Simulation summary

| compound | system | functional | remark | log10 of the net rate per site in s⁻¹ at 150 °C, ignoring competing reactions | log10 of the net rate per site in s⁻¹ at 250 °C, ignoring competing reactions | log10 of the net rate per site in s⁻¹ at 350 °C, ignoring competing reactions | log10 of the net rate per site in s⁻¹ at 450 °C, ignoring competing reactions |
|---|---|---|---|---|---|---|---|
| methylated amorphous SiO2 (a model of SiOCH), with 2.8 Si-CH3 and 1.4 OH per nm² | reaction C2H3O2* + H2O → AcOH + OH* at a full inhibitor layer of acetic acid (bound by AcOH + OH* → C2H3O2* + H2O; 0.7 per nm²), 1.45 nm² cell, gas at 10 Pa | transition-state theory on HSE06-D3(BJ)//r2SCAN+rVV10 | r2SCAN+rVV10 missed its lab check on layers' densities and losses; one patch of a glass that a learned potential made; the slab may have a lower form | -1.1 | -1.0 | -0.9 | -0.8 |
| (0001) surface of β-Si$_{3}$N$_{4}$ with 6.0 OH and 6.0 NH groups per square nanometre | reaction MoF6 → MoF5* + F* (opening one of the surface's Si-N bonds), 1.50 nm² surface unit cell, gas-phase pressure of 10 Pa | transition-state theory on optB88-vdW//r2SCAN+rVV10 | r2SCAN+rVV10 missed its lab check on sticking probabilities; a lower path may exist; includes a surface proton's move; other bonds change too; the product can fall back, so it assumes a further step that takes 1 s; the slab has a lower form; with estimated vibrations | -25.8 | -21.9 | -20.4 | -19.4 |